Calculated properties

Co4Ni5(100) slab (I4/mmm), d_slab = 3.7 Å; LDA; vacuum work function 4.5 eV